First-principles data

Within WC, InLiS2Zn [I-4m2] is found to have a formation energy from the elements of -0.72 eV atom⁻¹. Within WC, Al3AsSb2 [I-4m2] is found to have a formation energy from the elements of -0.22 eV atom⁻¹. AlGeLaO6Ti [F-43m] was studied in MACE-MPA-0 (machine-learned potential), where its formation energy from the elements equals -2.80 eV atom⁻¹. Within PBE, Al2Ga3InN6 [P-4m2] is found to have a formation energy from the elements of -0.62 eV atom⁻¹.